TiN(100) (clean surface), reaction RuO4 → RuO3* + O* at a full inhibitor layer of 3-hexyne (bound by hexyne → C6H9* + ½ H2; 2.8 per nm²), less one molecule per cell,, 1.78 nm² cell, gas at 10 Pa
functional: transition-state theory on rev-vdW-DF2//r2SCAN+rVV10
remark: not checked against measurements; from a constrained structure, not a true saddle; its electronic state is in doubt; no saddle was found; with estimated vibrations
base-10 logarithm of the reactive sticking coefficient, 250 °C: 0.0